Simulation summary

formula	space group	case	method	remark	result
intermetallic Cu₂Al₃	-	(0001)-oriented film, roughly 10 angstroms thick	GGA-PBEsol	-	DOS within ~0.2 eV of EF 0.374 states/eV per atom
WMo	Imma	(001) surface, 13.3 Å film	r²SCAN	-	DOS within ~0.2 eV of EF 0.610 states/eV per atom
HfZrSi₂ (hafnium zirconium silicide)	-	(100)-oriented film, ~11 Å thick, indexed on the ordered crystal's axes, outermost Zr replaced by Nb	GGA-PBEsol	-	DOS within ~0.2 eV of EF 0.484 states/eV per atom
intermetallic MgEu	Pm-3m, No. 221	-	GGA-PBE	doubtful	DOS within ~0.2 eV of EF 1.630 states/eV per atom; spin polarisation in the vicinity of the Fermi level 56.67 %